{"formula": "Mg5Ti3", "sg": "I4/mmm, No. 139", "xc": "PET-OMAD-S (machine-learned potential)", "stiffness matrix element C44 [GPa]": 54.11, "Voigt-Reuss-Hill Poisson ratio ν_VRH": 0.329}
{"formula": "Hf4RhIn", "sg": "P4/mmm, No. 123", "xc": "LDA", "volume per atom [Å3/atom]": 19}